Computed values

r2SCAN meta-GGA predicts that Te-site-doped CdTe (F-43m) with 2.3×10²⁰ I atoms per cm³ (1.56% of that sublattice) (ordered neutral dopants, undoped-host lattice (r2SCAN+rVV10), site sym. -43m) (remark: not checked against measurements) has an average first-shell distance around iodine of 3.061 Å, a distance of I from the ideal lattice position of 0.00 Å and an average first-shell distance around the replaced atom in the undoped lattice of 2.822 Å.